Computed values

At the LDA level, a sheet of ZrSSe (two layers, parallel, Se over Zr) (remark: doubtful) shows an electron affinity χ of 5.47 eV.
At the LDA level, Ga$_{3}$AlN$_{2}$SbP (Cm) (1/1 superlattice) shows an atomic volume of 17.0 Å³/atom.
According to PBE, Mo$_{6}$IrPt (Pm-3) (1/1 superlattice) has a formation energy of -0.10 eV/atom.
According to HSE06@PBE, a sheet of SiSSe (two monolayers in the same orientation, selenium above sulfur) has a calculated E$_{g}$ (direct) of 1.866 eV.
According to HSE03, MnNiSeTe (P3m1) (remark: doubtful) has a maximum spin magnetic moment on a single atom of 4.298 μB.
According to LDA, a sheet of SnS2 (two layers, parallel, S over a deeper S) has a calculated band-gap energy of 1.36 eV.
According to PBEsol, CuRh (P-3m1) (3/3 superlattice) has a (ρλ)_c of 7.929 10⁻¹⁶ Ω m².
According to PBEsol, monoclinic WMoP2Sb2 (Cm, no. 8) has an atomic volume of 17.8 Å³/atom.
According to r2SCAN, Ni$_{3}$Sn$_{2}$BiSb (Pm) (2/2 superlattice) has an electronic density of states near the Fermi level (within about 0.4 eV) of 0.409 states/eV per atom.
According to PBEsol, Mo$_{2}$Ni$_{2}$Cu$_{2}$AlIr (Pmmm) (2/2 superlattice) has an atomic volume of 12.8 Å³/atom.
At the r2SCAN level, TaSnSe4 (P2/m) (remark: doubtful: it includes the strain energy of another functional's geometry) shows a formation energy of -0.63 eV/atom.
According to r²SCAN+D3(BJ)-ATM, ScYInGaN4 (R3m) (1 + 1 superlattice) (remark: doubtful: it includes the strain energy of another functional's geometry) has a formation energy of -1.05 eV/atom.